First-principles data

A Hf atom (in C9H24HfN3; bonded to 3 N, and to 2 O of the surface) of the adsorbed product of the step O-H* + Hf(NEtMe)4 → O-Hf(NEtMe)3* + HNEtMe on hydroxyl-covered hexagonal La2O3(0001) bearing 10.0 OH groups per square nanometer (θ = 0.83 nm⁻²) was studied in r2SCAN on r2SCAN+rVV10 geometries (remark: one of several forms of this termination; the surface is metastable, as it has a lower form; the product may have lower forms; a little less sure, as it converged slowly), where its atoms-in-molecules (AIM) charge on Hf with the core vacancy present and its charge counted equals 2.50 e and its Bader electron gain ΔN of the adsorbate in response to core ionization (overestimates the transferred charge) equals 0.34. Within r2SCAN meta-GGA, a Ti interstitial defect (Ti(i)) in baddeleyite-type HfO2 (charge 0, atom: Hf with 7 O at 2.10 to 2.30 Å and 1 Ti at 2.51 Å, 2.5 Å from the defect) (remark: the ground state's spin is unsure) is found to have a net Bader charge on Hf in the ground state of 2.40 e. A Hf atom (bonded to 3 N and 5 C) of intact adsorbed HfCp(NMe2)3 on InP(110) (clean surface) (θ = 0.68 nm⁻²) was studied in r2SCAN on r2SCAN+rVV10 geometries, where its Hf Bader charge (ground state) equals 2.28 e, its atoms-in-molecules (AIM) charge on Hf with the core vacancy present and its charge counted equals 2.23 e and its Bader electron gain ΔN of the adsorbate in response to core ionization (overestimates the transferred charge) equals 0.17.